Simulation summary

RPBE-D3//r2SCAN+rVV10 run on atomic H adsorbed on α-cristobalite SiO2(101) with 4.9 Si-CH3 per nm², coverage 0.61 per nm², reacted: CH4 (with CH3 from the surface, unbound) (remark: not checked against measurements; other products may be lower) finished: reactive chemisorption energy, gas-phase reference (negative = exothermic) = -0.77 eV
ωB97M-V//r2SCAN+rVV10 run on BF3 adsorbed on Si(111), with one CH3 on each top Si atom, coverage 0.87 per nm², reacted: split into BCH3F2 (with CH3 from the surface, unbound) and F (on Si), 1 B-F bond opened (remark: not checked against measurements; other products may be lower) finished: reactive chemisorption energy, gas-phase reference (negative = exothermic) = -0.36 eV
HSE06-D3//r2SCAN+rVV10 run on MoF6 adsorbed on amorphous InGaZnO4 with 6.9 OH per nm², coverage 0.86 per nm², reacted: MoOF6 (with O from the surface, on In and Zn) (remark: not checked against measurements; one small patch, and a learned potential made the glass; the surface is metastable, as it has a lower form; other products may be lower) finished: reactive chemisorption energy, gas-phase reference (negative = exothermic) = -2.40 eV
r2SCAN+rVV10 run on NF3 on the clean Ta-terminated (0001) surface of θ-TaN, coverage 1.12 per nm², reacted: split into N (on Ta) and 3 × F (on Ta), 3 F-N bonds opened (remark: this method missed its lab check; the surface is metastable, as it has a lower form; other products may be lower) finished: reactive chemisorption energy, gas-phase reference (negative = exothermic) = -16.78 eV
r2SCAN+rVV10 run on trisilylamine adsorbed on bare Ta(110), coverage 0.81 per nm², reacted: split into Si3NH3 (on Ta) and 6 × H (on Ta), 6 Si-H bonds opened (remark: this method missed its lab check) finished: reactive chemisorption energy, gas-phase reference (negative = exothermic) = -10.17 eV
rev-vdW-DF2 run on N2O adsorbed on Ir(111), with a quarter layer of O in fcc hollows (2×2), coverage 0.98 per nm², reacted: split into N2 (on Ir) and O (on Ir), 1 N-O bond opened (remark: not checked against measurements; other products may be lower) finished: reactive chemisorption energy, gas-phase reference (negative = exothermic) = -2.11 eV
r2SCAN+rVV10 run on hydroxylated monoclinic ZrO2(-111) (4.5 bridging OH per nm²) with adsorbed CF, coverage 0.75 per nm², reacted: split into CO (with O from the surface, on Zr) and F (on Zr), 1 C-F bond opened (remark: not checked against measurements; other products may be lower) finished: reactive chemisorption energy, gas-phase reference (negative = exothermic) = -3.69 eV
HSE06-D3//r2SCAN+rVV10 run on ClF3 on clean Si0.5Ge0.5(100)-p(2×2) with buckled dimers, coverage 0.82 per nm², reacted: split into Cl (on Ge) and 3 × F (on Si), 3 Cl-F bonds opened (remark: the same calculation in r2SCAN+rVV10 missed its lab check; one random arrangement of the alloy) finished: reactive chemisorption energy, gas-phase reference (negative = exothermic) = -13.78 eV
HSE06-D3//r2SCAN+rVV10 run on CO2/AlN(0001) with NH2 and NH3 on the top-layer Al atoms in a 3:1 ratio, coverage 1.00 per nm², reacted: CH2NO2 (with NH2 from the surface, on Al) (remark: not checked against measurements; the slab has an unscreened polarization field; other products may be lower) finished: reactive chemisorption energy, gas-phase reference (negative = exothermic) = -1.01 eV
RPBE-D3//r2SCAN+rVV10 run on SiCl4 adsorbed on a bare anatase TiO2(101) slab, coverage 0.86 per nm², reacted: split into SiCl3 (on O and Ti) and Cl (on Ti), 1 Si-Cl bond opened (remark: not checked against measurements; other products may be lower) finished: reactive chemisorption energy, gas-phase reference (negative = exothermic) = -1.16 eV
r2SCAN+rVV10 run on Br2 on the bare ruthenium (0001) surface, coverage 0.99 per nm², reacted: split into 2 × Br (on Ru), 1 Br-Br bond opened (remark: this method missed its lab check) finished: reactive chemisorption energy, gas-phase reference (negative = exothermic) = -5.57 eV
r2SCAN+rVV10 run on EtSH adsorbed on bare β-Ga2O3(010), coverage 0.73 per nm², reacted: split into C2H5S (on Ga) and H (on O), 1 S-H bond opened (remark: not checked against measurements; the surface is metastable, as it has a lower form; other products may be lower) finished: reactive chemisorption energy, gas-phase reference (negative = exothermic) = -2.98 eV
r2SCAN+rVV10 run on dicobalt hexacarbonyl tert-butylacetylene adsorbed on bare bixbyite In2O3(111), coverage 0.56 per nm², reacted: 2 of its C on 1 O, 1 of its Co on 1 O, 2 of its O on 1 In, rearranged, and in the adsorbate 2 Co-C bonds opened and 1 C-C, 1 Co-O and 1 Co-C bonds formed, and in the surface 3 In-O bonds opened (remark: not checked against measurements; electrons probably enter the slab's conduction band, so it's sensitive to the cell and method; other products may be lower) finished: reactive chemisorption energy, gas-phase reference (negative = exothermic) = -2.98 eV
vdW-DF2 run on GeH4 on the bare rhodium (111) surface, coverage 1.01 per nm², reacted: split into GeH (on Rh) and 3 × H (on Rh), 3 Ge-H bonds opened (remark: the same calculation in r2SCAN+rVV10 missed its lab check) finished: reactive chemisorption energy, gas-phase reference (negative = exothermic) = -2.27 eV
r2SCAN+rVV10 run on enol-Hacac/Ti(0001) (clean surface), coverage 0.84 per nm², reacted: split into C5H7O (on Ti), O (on Ti) and H (on Ti), 1 C-O and 1 O-H bonds opened (remark: this method missed its lab check; the slab's magnetism is unchecked; the slab's magnetism is probably much exaggerated; other products may be lower) finished: reactive chemisorption energy, gas-phase reference (negative = exothermic) = -7.86 eV
rev-vdW-DF2 run on MoCl5 adsorbate on a clean NiSi(010) substrate, space group Pnma (No. 62, standard setting), b shortest, coverage 0.89 per nm², reacted: split into MoCl4 (on Ni and Si) and Cl (on Si), 1 Mo-Cl bond opened (remark: not checked against measurements; the thin slab distorts; the surface is metastable, as it has a lower form; other products may be lower) finished: reactive chemisorption energy, gas-phase reference (negative = exothermic) = -4.13 eV
vdW-DF2 run on trimethylaluminium on clean Nb(110), coverage 0.81 per nm², reacted: split into AlC2H6 (on Nb) and CH3 (on Nb), 1 Al-C bond opened (remark: the same calculation in r2SCAN+rVV10 missed its lab check; counts from the monomer, though the vapour can be largely dimers; other products may be lower) finished: reactive chemisorption energy, gas-phase reference (negative = exothermic) = -1.18 eV
r2SCAN+rVV10 run on AsH3 adsorbed on bare Ge(100), with buckled dimers (p(2×2)), coverage 0.78 per nm², reacted: split into AsH2 (on Ge) and H (on Ge), 1 As-H bond opened (remark: this method missed its lab check; other products may be lower) finished: reactive chemisorption energy, gas-phase reference (negative = exothermic) = -1.56 eV
r2SCAN+rVV10 run on SiH2 adsorbed on bare RuAl(110), coverage 1.00 per nm², reacted: split into SiH (on Ru) and H (on Ru), 1 Si-H bond opened (remark: this method missed its lab check; other products may be lower) finished: reactive chemisorption energy, gas-phase reference (negative = exothermic) = -5.26 eV
r2SCAN+rVV10 run on SOCl2 on the bare tungsten (110) surface, coverage 0.88 per nm², reacted: split into S (on W), O (on W) and 2 × Cl (on W), 1 S-O and 2 S-Cl bonds opened (remark: this method missed its lab check) finished: reactive chemisorption energy, gas-phase reference (negative = exothermic) = -12.04 eV
r2SCAN+rVV10 run on hydroxylated rutile SnO2(110) with 4.7 terminal OH and 4.7 bridging OH per nm², with HBr adsorbed, coverage 0.78 per nm², reacted: split into Br (unbound) and H (on O), 1 Br-H bond opened (remark: not checked against measurements; depends on the slab's thickness; other products may be lower) finished: reactive chemisorption energy, gas-phase reference (negative = exothermic) = -0.92 eV
r2SCAN+rVV10 run on Sn(NMe2)4 adsorbed on TiN(111), with a full layer of O in the places of the next N, and H on one O in three, coverage 1.08 per nm², reacted: split into SnC6H20N3 (with H2 from the surface, unbound) and C2H7N (with H from the surface, unbound), 1 Sn-N bond opened (remark: not checked against measurements; an idealized termination; other products may be lower) finished: reactive chemisorption energy, gas-phase reference (negative = exothermic) = -4.79 eV
r2SCAN+rVV10 run on Hf(MeCp)2Me(OMe) adsorbed on Mo(110), with half a layer of O in threefold hollows (2×1), coverage 0.55 per nm², reacted: split into HfC13H17O (on Mo and O) and CH3 (on Mo), 1 Hf-C bond opened (remark: not checked against measurements; other products may be lower) finished: reactive chemisorption energy, gas-phase reference (negative = exothermic) = -2.48 eV
r2SCAN+rVV10 run on hexafluoroacetylacetone (enol) adsorbed on fluorinated wurtzite ZnO(10-10), with 11.9 F per nm², coverage 0.75 per nm², reacted: split into C5HO2F6 (on Zn) and H (on O), 1 O-H bond opened (remark: not checked against measurements; the surface is metastable, as it has a lower form; other products may be lower) finished: reactive chemisorption energy, gas-phase reference (negative = exothermic) = -1.44 eV